Calculated properties

DD-r2SCAN + one-dimensional multiphonon theory with HSE06 coupling gives an oxygen–zinc divacancy (V_O–V_Zn) in monoclinic IGZO in P2/m, No. 10 (ordered cations, at the O site with nearest neighbours 2 Ga + 2 Zn (d_avg = 1.99 Å), spin moment 1 μB in the +1 charge state and 0 μB in the 0 charge state) (remark: one charge is never the lowest (negative U); the carrier changes its orbital on the way; from an extrapolated curve; near or past the s-wave limit, so it only shows fast capture; such values missed their lab check badly, and real capture can be far faster) a hole capture cross-section σp at 300 K via direct multiphonon emission, defect charge q = 0 before capture of 4.5e-14 cm².